DFT results

| Compound | Space group | Case | Theory | Remark | Result |
|---|---|---|---|---|---|
| intermetallic Cu4Al3 | Immm, #71 | - | HISS | - | near-Fermi-level density of states (DOS, window half-width ≈ 0.2 eV) 0.137 states/eV per atom |
| lead iridium bismuth oxide Pb2IrBiO6 | R-3, #148 | - | HSE06 hybrid DFT | doubtful: a missing or small moment may come from starting with too little spin, or none | near-Fermi-level density of states (DOS, window half-width ≈ 0.2 eV) 0.362 states/eV per atom |
| intermetallic W3Co2Al3 | P-62m, #189 | - | DFT-LDA | - | cell volume per atom 13.8 Å3/atom |
| rhodium palladium arsenide RhPdAs | P4/nmm, #129 | +1.6% uniaxial deformation along [100] | GGA-PBEsol | - | near-Fermi-level density of states (DOS, window half-width ≈ 0.2 eV) 0.149 states/eV per atom; energy difference ΔE with respect to the unstrained lattice 1.658 meV atom⁻¹; uniaxial tensile stress (negative in compression) 2.226 GPa |